Calculated properties

a collision-limit estimate on ωB97M(2)//PBE0-D3(BJ) run on gas-phase reaction AlMe3(OMe2) → AlMe3 + Me2O (remark: not checked against measurements) finished: log10(k∞,max/s⁻¹) at 200 °C = 9.1, log10(k∞,max/s⁻¹) at 300 °C = 10.6, log10(k∞,max/s⁻¹) at 400 °C = 11.6